Computed values

Task: estimate the DFT-r2SCAN result for the Fe-Ga compound Fe7Ga3 (C2/m).
Answer: ρλ along the worst axis 14.8 ×10⁻¹⁶ Ω m² and current spin polarization 73 %

Q: What does DFT-r2SCAN give for the lanthanum cobalt carbide La3CoC4 (C2/m)?
A: The CIELAB lightness L* is 73, the a* value is 0.00, the CIELAB b* (+ yellow, − blue) is 8 and the colour coordinate C* (CIELAB) is 8.

Task: estimate the DFT-r2SCAN result for LiK3As2O7 (C2221).
Answer: hole mass parallel to the c-axis 10 m_0 and hole effective mass along the a axis 30 m_0

Task: estimate the DFT-r2SCAN result for Sr3Cu2Al9 (Immm).
Answer: unscreened free-carrier plasma energy ħω_p 4.04 eV, unscreened plasma energy (minimum over polarisation directions) 3.52 eV, lowest plasmon energy 13.09 eV, −ε′/ε″ (633 nm) 0.18, solar absorptance of an opaque sample 38 % and light transmittance τv of a 10 nm layer 20 %